DFT results

## cubic InSbTh₂ (space group Fm-3m, No. 225)
r²SCAN+rVV10 results
net magnetization: 0.00 μ_B/atom

## monoclinic Hf₁₂Si₁₃ (space group P2/m, No. 10)
DFT-r2SCAN results
elastic shear modulus: 95 GPa
Young's modulus: 236 GPa